{"formula": "a-InGaZnO4 model prepared by cooling at 270 K/ps", "case": "O atom (bonded to 1 In, 1 Ga and 1 Zn at 1.85 to 2.03 Å), defect-free, quenched sample 1", "xc": "LAK on r2SCAN geometries", "remark": "such values missed their lab check; a learned potential made the glass", "¹⁷O NMR quadrupolar coupling parameter C_Q [MHz]": 3.90}